Computed values

OH-terminated amorphous HfO2 (6.7 OH nm⁻²), reaction O-H* + HfCl4 → O-HfCl3* + HCl at a full inhibitor layer of benzotriazole (bound by benzotriazole + OH* → C6H4N3* + H2O; 4.2 per nm²), less one molecule per cell,, A = 1.19 nm² per cell | HSE06-D3(BJ)//r2SCAN+rVV10 (remark: not checked against measurements; an unconfirmed saddle; one patch of a glass that a learned potential made) | transition-state energy relative to the separated reactants: -0.19 eV | activation barrier relative to the adsorbed state: 0.93 eV | ΔETS, inhibited minus uninhibited surface, each at its best site: 1.57 eV
W(110) (clean surface), reaction HfCp(OMe)3 → Hf(C5H5)(OMe)2* + OMe* (HfCp(OMe)3 = (cyclopentadienyl)trimethoxohafnium) at a full inhibitor layer of aniline (bound by aniline → C6H6N* + ½ H2; 2.7 per nm²), A = 1.48 nm² per cell | rev-vdW-DF2//r2SCAN+rVV10 (remark: not checked against measurements; from a constrained structure, not a true saddle) | transition-state energy relative to the separated reactants: 2.32 eV | activation barrier relative to the adsorbed state: 3.08 eV | ΔETS, inhibited minus uninhibited surface, each at its best site: 5.09 eV
Ru(0001) (clean surface), reaction TaCl5 → TaCl4* + Cl* at a full inhibitor layer of (dimethylamino)trimethylsilane (bound by SiMe3(NMe2) → SiC5H14N* + ½ H2; 1.9 per nm²), less one molecule per cell,, A = 1.57 nm² per cell | r2SCAN+rVV10 (remark: not checked against measurements; an unconfirmed saddle) | transition-state energy relative to the separated reactants: -4.07 eV | activation barrier relative to the adsorbed state: 0.24 eV | ΔETS, inhibited minus uninhibited surface, each at its best site: -0.12 eV